DFT results

When CaMgAsI [Pmm2, No. 25] is calculated with TASK (remark: doubtful), the hole mass (harmonic mean over directions) is 2.041 m_e.
We ran DFT-LDA on Hf₃SnO₈ [P4̄3m, No. 215] (10 GPa) and found that its hole mass (harmonic mean over directions) is 1.557 m_e.
We ran GFN1-xTB (tight binding) on SnSi₅Ge₆ [C2, No. 5] (+3% strain along [010], no Poisson relaxation) and found that its hole mass (harmonic mean over directions) is 0.155 m_e, its energy relative to the unstrained cell is 7.190 meV/atom and its uniaxial stress, positive in tension is 3.179 GPa.
We ran PBE+D3 on Mg₂GeSiN₄ [P2₁, No. 4] (+1% (010) biaxial strain) and found that its hole mass (harmonic mean over directions) is 1.545 m_e.
We ran DFT (PBE) on MgCdSn₂O₄ [P4mm, No. 99] and found that its hole mass (harmonic mean over directions) is 1.430 m_e.
We ran DFT (PBEsol) on ScYAl2O6 [R3] and found that its hole mass (harmonic mean over directions) is 1.020 m_e.
We ran PBE+SOC on zinc-blende AlP [F-43m] and found that its hole mass (harmonic mean over directions) is 0.348 m_e.
We ran DFT (PBEsol) on Ba3HfTi2O9 [Cmm2] (remark: doubtful) and found that its hole mass (harmonic mean over directions) is 1.207 m_e.